[r2SCAN+rVV10] Bi₄Ge₃O₁₂(100) (I4̄3d)/Rb₂TeCl₆(100) (Fm3̄m) interface: work of interfacial separation = 0.32 J/m2